Within hybrid DFT (HSE06), interstitial hydrogen close to the interface of o-HfO2(100) with amorphous Al2O3 (0.2 Å from interface 1 in a-Al2O3, bonded to 1 O for q = +1 and to 2 Al for q = -1) (remark: one site in one model; a metastable level; the H stays a proton, with its electrons on the stack's own atoms; this method missed its lab check) is found to have an optical (0 → +1) transition level above the o-HfO2 VBM of 3.98 eV, a Franck-Condon shift in the final state of the 0 → +1 charge transition of 1.44 eV and a total mass-weighted displacement, +1/0 of 4.2 amu^½ Å.